First-principles data

Compound & Symmetry & System & Theory & Result \\
\hline
BaO3Sr3 & Imm2, #44 & +1% biaxial strain in the (001) plane, other dimensions held & DFT-PBEsol & energy relative to the unstrained cell 1.182 meV/atom; mean in-plane stress, positive in tension 0.836 GPa \\
ordered GeSe0.5Te0.5 & - & sheet & rMS-RPBEl & electron affinity 3.6 eV \\
Ba2CuPt3Sn4 & P-4m2, #115 & at 1.5 GPa & DFT-HSE06 & calculated band gap 0.0 eV \\
Cd3S6Se2Zn5 & P3m1, #156 & - & vdW-DF-cx & calculated band gap 0.9 eV \\